crystal  space group  case  functional  remark  result
strontium scandium aluminum oxide (Sr$_{2}$ScAlO$_{5}$)  Ima2  -  r2SCAN  -  mean vibrational wavenumber of the Sr sublattice 134 1/cm; mean vibrational wavenumber of the Sc sublattice 302 1/cm; mean vibrational wavenumber of the Al sublattice 481 1/cm; mean vibrational wavenumber of the O sublattice 403 1/cm
RbCrV2O7  P2/c  -  r²SCAN+U and HSE06  -  maximum polar LO phonon wavenumber 1045 1/cm
Ag$_{3}$Sn$_{2}$Si$_{3}$P$_{6}$  I$\bar{4}$3m  -  r2SCAN  signs depend on the cell's orientation  piezoelectric coefficient d$_{14}$ 1.2 pC/N
In3AsS3  Cm  -  HSE06  -  ε$_{∞}$ 6.30; refractive index n 2.51; birefringence Δn 0.127; reflectance in the transparent region below the gap 0.185; electronic polarisability 29.2 Å³ per formula unit
CsCl-type ZrRu  -  positive charge carriers (holes)  r²SCAN with spin–orbit coupling  The undoped crystal's own electrons and holes change the coefficient by 10 μV/K or more up to 10²¹ per cm³ at 300 K, up to 10²¹ at 600 K and up to 10²¹ at 900 K, and the second set's often at heavier doping and lower temperature too. Those values hang on the overlap, and on giving electrons and holes the same relaxation time. HSE06 gives these bands no gap  Seebeck coefficient at 300 K and a carrier concentration of 1e+18 cm⁻³ 4 μV K⁻¹; Seebeck coefficient at 300 K and a carrier concentration of 1e+19 cm⁻³ 4 μV K⁻¹; Seebeck coefficient at 300 K and a carrier concentration of 1e+20 cm⁻³ 4 μV K⁻¹; Seebeck coefficient at 300 K and a carrier concentration of 1e+21 cm⁻³ 4 μV K⁻¹
MgNiFe4O8  C2/m, No. 12  -  r²SCAN+U and HSE06  -  ε$_{∞}$ 5.02; phonon contribution to the static permittivity 8.25; refractive index n 2.24; birefringence Δn 0.050; reflectance in the transparent region below the gap 0.146; electronic polarisability 20.0 Å³ per formula unit
Ba$_{2}$SiS$_{4}$  P2$_{1}$/m  n-type carriers  HSE06 with spin–orbit coupling  -  Seebeck coefficient at 600 K and a carrier concentration of 1e+18 cm⁻³ -652 μV K⁻¹; Seebeck coefficient at 600 K and a carrier concentration of 1e+19 cm⁻³ -454 μV K⁻¹; Seebeck coefficient at 600 K and a carrier concentration of 1e+20 cm⁻³ -262 μV K⁻¹; Seebeck coefficient at 600 K and a carrier concentration of 1e+21 cm⁻³ -98 μV K⁻¹
Zr-Mn compound ZrMn$_{2}$  P6$_{3}$/mmc  -  r2SCAN  -  mean force-constant self-term for Zr 136 N/m; mean force-constant self-term for Mn 127 N/m
Ca2SeS  R-3m  -  r2SCAN  -  ε(0) 11.0
lutetium yttrium oxide (LuY$_{7}$O$_{12}$)  I2$_{1}$2$_{1}$2$_{1}$  n-type carriers  r²SCAN with spin–orbit coupling  -  peak relaxation-time-normalized power factor at 300 K 2.9 ×10¹⁰ W/(m K² s); peak relaxation-time-normalized power factor at 600 K 7.9 ×10¹⁰ W/(m K² s); peak relaxation-time-normalized power factor at 900 K 13 ×10¹⁰ W/(m K² s)
calcium aluminum arsenide (CaAl$_{2}$As$_{2}$)  R$\bar{3}$m  -  r2SCAN  -  ε$_{∞}$ 9.74; phonon contribution to the static permittivity 4.89; refractive index n 3.12; birefringence Δn 0.072; reflectance in the transparent region below the gap 0.265; electronic polarisability 20.7 Å³ per formula unit
BaCa(BO$_{3}$)F  Cm  positive charge carriers (holes)  HSE06 with spin–orbit coupling  -  peak relaxation-time-normalized power factor at 300 K 6.6 ×10¹⁰ W/(m K² s); peak relaxation-time-normalized power factor at 600 K 6.2 ×10¹⁰ W/(m K² s); peak relaxation-time-normalized power factor at 900 K 4.9 ×10¹⁰ W/(m K² s)
ErHCl  R$\bar{3}$m  -  r²SCAN with spin–orbit coupling  The undoped crystal's own electrons and holes change the coefficient by 10 μV/K or more up to 10²⁰ per cm³ at 300 K, up to 10²⁰ at 600 K and up to 10²¹ at 900 K, and the second set's often at heavier doping and lower temperature too. Those values, of which some even have their sign reversed, hang on the overlap, and on giving electrons and holes the same relaxation time. r2SCAN can close a real gap. In the DFT code and without spin-orbit coupling, HSE06 gives these bands no gap  intrinsic thermopower at 300 K -23 μV K⁻¹; intrinsic thermopower at 600 K -33 μV K⁻¹; intrinsic thermopower at 900 K -36 μV K⁻¹
LiH$_{2}$PO$_{4}$  Pna2$_{1}$  -  r2SCAN  -  mean vibrational wavenumber of the Li sublattice 416 1/cm; mean vibrational wavenumber of the H sublattice 1615 1/cm; mean vibrational wavenumber of the P sublattice 632 1/cm; mean vibrational wavenumber of the O sublattice 508 1/cm
ZnScGaO4  R3m  at 300 K  r2SCAN  -  third-order force as a percentage of the second-order force for classical thermal displacements 16; % of heat-carrying phonon scattering from 4ph processes 7; percent of lattice heat conduction due to interband phonon tunneling 2
cadmium beryllium selenide (Cd$_{4}$BeSe$_{5}$)  I$\bar{4}$  n-type carriers  HSE06 with spin–orbit coupling  -  peak relaxation-time-normalized power factor at 300 K 1.5 ×10¹⁰ W/(m K² s); peak relaxation-time-normalized power factor at 600 K 4.0 ×10¹⁰ W/(m K² s); peak relaxation-time-normalized power factor at 900 K 7.2 ×10¹⁰ W/(m K² s)
potassium zinc arsenide (KZnAs)  P6$_{3}$/mmc  n-type carriers  HSE06 with spin–orbit coupling  -  Seebeck coefficient at 300 K and a carrier concentration of 1e+18 cm⁻³ -233 μV K⁻¹; Seebeck coefficient at 300 K and a carrier concentration of 1e+19 cm⁻³ -82 μV K⁻¹; Seebeck coefficient at 300 K and a carrier concentration of 1e+20 cm⁻³ -25 μV K⁻¹
Mn-Pd compound Mn$_{7}$Pd$_{9}$  I4/mmm  -  PBEsol  -  room-temperature resistivity 13.0 uOhm cm
manganese palladium oxide (MnPdO$_{4}$)  C2/m  -  r²SCAN+U+rVV10  -  ΔH$_{f}$ -1.12 eV/atom
BaLaAgO3  P21/m  electrons  HSE06 with spin–orbit coupling  -  peak relaxation-time-normalized power factor at 300 K 8.6 ×10¹⁰ W/(m K² s); peak relaxation-time-normalized power factor at 600 K 23 ×10¹⁰ W/(m K² s); peak relaxation-time-normalized power factor at 900 K 33 ×10¹⁰ W/(m K² s)
barium strontium magnesium antimonide (BaSrMgSb$_{2}$)  Cmc2$_{1}$  n-type carriers  HSE06 with spin–orbit coupling  -  Seebeck coefficient at 300 K and a carrier concentration of 1e+18 cm⁻³ -371 μV K⁻¹; Seebeck coefficient at 300 K and a carrier concentration of 1e+19 cm⁻³ -184 μV K⁻¹; Seebeck coefficient at 300 K and a carrier concentration of 1e+20 cm⁻³ -55 μV K⁻¹
C$_{10}$H$_{12}$FeN$_{6}$O$_{2}$PdS$_{4}$  P$\bar{1}$  -  r²SCAN+rVV10  -  mean vibrational wavenumber of the Fe sublattice 192 1/cm; mean vibrational wavenumber of the Pd sublattice 142 1/cm; mean vibrational wavenumber of the C sublattice 773 1/cm; mean vibrational wavenumber of the O sublattice 473 1/cm; mean vibrational wavenumber of the N sublattice 603 1/cm; mean vibrational wavenumber of the H sublattice 1673 1/cm
BaTa2O6  P-31m  at 300 K  r2SCAN  -  median group velocity of heat-carrying phonons along the direction of highest thermal conductivity 1.9 km/s; median lifetime of phonons carrying heat along the best-conducting direction 6.2 ps
γ-Ca$_{2}$SiO$_{4}$  -  300 K  r2SCAN  -  κ$_{ph}$ 7.4 W/(m·K); isotope-pure lattice thermal conductivity (LTC) 7.6 W/(m·K); lattice thermal conductivity at a grain size of 100 nm 5.2 W/(m·K); lattice thermal diffusivity α$_{L}$ 3.4 mm²/s; volumetric specific heat at constant volume 2.17 MJ/(m³ K); heat-capacity-weighted anharmonic linewidth (% of frequency) 1.5